First-principles data

Task: estimate the r²SCAN+rVV10 result for a short-circuited W(110)/Hf$_{0.5}$Zr$_{0.5}$O$_2$(001)/W(110) capacitor with a polar Pca2_1 film (8 cation planes thick, ordered alloy, bcc W strained to fit the film, abrupt single-domain model, polarization counted from cubic fluorite, with 1/2 O removed and 1/2 F added for each outermost cation at its top interface, polarized away from the top interface, planes counted from the interface that the polarization points away from) (remark: not checked against measurements).
Answer: average Bader charge of the cations in cation plane 7 2.66 e and average Bader charge of the cations in cation plane 8 2.28 e

Task: estimate the r²SCAN+rVV10 result for a short-circuited TiN(111)/Al$_{0.67}$Sc$_{0.33}$N(0001)/TiN(111) capacitor with a wurtzite film and Ti-terminated electrodes (8 cation planes thick, ordered alloy with zigzag chains of the rarer cation, rock-salt TiN strained to fit the film, single domain, with 1/3 N added for each outermost cation at its top interface, polarized toward the top interface, planes counted from the interface that the polarization points away from) (remark: not checked against measurements; the electrode is strained by up to 5.6%).
Answer: average Bader charge of the cations in cation plane 7 2.23 e and average Bader charge of the cations in cation plane 8 2.03 e

Q: What does r²SCAN+rVV10 give for a ferroelectric o-phase (Pca21) HfO$_2$ (001) layer between two grounded V-terminated VN (111) contacts (8 cation planes thick, rock-salt VN strained to fit the film, abrupt single-domain model, polarization counted from cubic fluorite, planes counted from the interface that the polarization points away from) (remark: not checked against measurements)?
A: The average Bader charge of the cations in cation plane 7 is 2.65 e and the average Bader charge of the cations in cation plane 8 is 2.15 e.

Task: estimate the r²SCAN+rVV10 result for a short-circuited metal-insulator-metal stack (metal: Al(111), insulator: wurtzite Al$_{0.67}$Sc$_{0.33}$N(0001)) (8 cation planes thick, ordered alloy with zigzag chains of the rarer cation, fcc Al strained to fit the film, abrupt single-domain model, with 1/3 O added for each outermost cation at its top interface, polarized away from the top interface, planes counted from the interface that the polarization points away from) (remark: not checked against measurements; an electrode reconstructed).
Answer: average Bader charge of the cations in cation plane 7 2.23 e and average Bader charge of the cations in cation plane 8 2.07 e